Computed values

Formula; Symmetry; Functional; Elastic shear modulus [GPa]; Young's modulus [GPa]
Sc4SbS3; #12; r2SCAN+rVV10; 57; 142
Nb-Ga compound Nb5Ga13; #65; r2SCAN meta-GGA; 98; 237